Simulation summary

Crystal & Case & Functional & Shortest bond from adsorbate O to surface Ti [Å] \\
\hline
acetic acid adsorbed on bare TiC(100) & coverage 0.82 per nm², intact & rev-vdW-DF2 & 2.19 \\